Computed values

- an isolated pair of neutral Ga and Nb atoms, lowest electronic state found, spin-unrestricted: scalar-relativistic r²SCAN 2M_S at R = 2.2 Å 6, 2M_S at R = 2.4 Å 6
- wurtzite Al0.83Sc0.17N with In on 4.17% of the cation sites, stress-free, one quasi-random Al38Sc8In2N48 cell, single domain: LDA (remark: the same calculation in r2SCAN+rVV10 missed its lab check) d33 11.6 pm/V, d31 -4.6 pm/V, d15 -3.4 pm/V, d33,f with in-plane substrate clamping, along c 7.29 pm/V
- BuPO3H2 adsorbed on Si(100)-(2×1), with one OH and one H on each dimer, and every OH on the same side of the row, molecular adsorption, coverage 0.42 nm⁻²: HSE06-D3//r²SCAN+rVV10 (remark: not checked against measurements) adsorption energy, defined as E(adsorbate/surface) − E(surface) − E(free adsorbate) -1.26 eV
- La3Pd4Ge4 in Immm, r2SCAN structure, axes a < b < c: LAK ρ₀λ product along a (constant mean free path approximation) 12.7 ×10⁻¹⁶ Ω m², ρ₀λ product along b (constant mean free path approximation) 18.5 ×10⁻¹⁶ Ω m², ρ₀λ product along c (constant mean free path approximation) 32.8 ×10⁻¹⁶ Ω m², constant-mean-free-path ρλ (harmonic mean over the three principal axes) 18.4 ×10⁻¹⁶ Ω m²
- cubic zinc telluride in F-43m, slip by 1/6[11-2] on (111), glide set, 2% biaxial compressive strain in the slip plane: r²SCAN (remark: not checked against measurements) unstable stacking energy, atoms relaxed only perpendicular to the fault plane 674 mJ/m², fractional slip displacement at the energy maximum, relaxed only along the plane normal 0.5, τ_max (relaxed only along the normal) 9.42 GPa, γ-surface energy at the full slip vector, atoms relaxed only perpendicular to the slip plane 18.5 mJ/m²
- the gas-phase reaction Zr(NMe2)3(acac) → Zr(NMe2)2(acac) + NMe2, acac: acetylacetonato: PBE0-D3(BJ) interatomic distance from zirconium to the nitrogen atom of the leaving ligand in the reactant 2.059 Å, overall Wiberg-Mayer bond order between the leaving ligand and the rest of the complex 0.92, relaxed stretching force constant of the bond being broken 268 N/m, net charge on the dissociating ligand in the undissociated reactant from Bader analysis -0.59 e, electronic dissociation energy to frozen fragments 374 kJ/mol
- a-InGaZnO4 (cooling rate 3 K/ps), Zn atom (neighbours O at 1.93, 1.95 and 2.10 Å; H at 1.60 Å; nearest metal Ga at 2.78 Å; 1.6 Å from the defect) at interstitial H (charge -1; as H on metal; nearest metals Zn at 1.6 Å, Ga at 2.0 Å, Zn at 2.2 Å, Zn at 2.8 Å and Ga at 2.9 Å): HSE06 on r²SCAN geometries (remark: such values missed their lab check; a learned potential made the glass; usually not the lowest form at this charge) C_Q (e²qQ/h) of ⁶⁷Zn 35.0 MHz, electric field gradient asymmetry parameter 0.40
- alpha-alumina, substitutional Ta on the Al site (Ta_Al), charge state +2, free-carrier scattering neglected, defect concentration 1 × 10²⁰ cm⁻³, directionally averaged: HSE06 (partly with r²SCAN force constants) + T-matrix and Boltzmann transport (remark: the same calculation in r2SCAN missed its lab check on dopants that give free carriers; the defect's scattering is probably a little low; may not be converged in the phonon mesh) lattice thermal conductivity κ_L at 200 K 36.3 W/m·K, lattice thermal conductivity κ_L at 400 K 18.7 W/m·K, lattice thermal conductivity κ_L at 600 K 13.2 W/m·K